formula; symmetry; functional; crystal density [g/cm^3]; energy above the convex hull of competing phases [meV atom⁻¹]
RuIr8(NH3)2(AsS)8(S2); P2_1/c; rev-vdW-DF2; 8.60; 43